Simulation summary

At the r²SCAN-D4//ωB97X-D3(BJ) level, gaseous AsH2Et (name: ethylarsine) (remark: this method's mean absolute error is over its lab check's limit) shows a vertical ionization energy of 9.27 eV.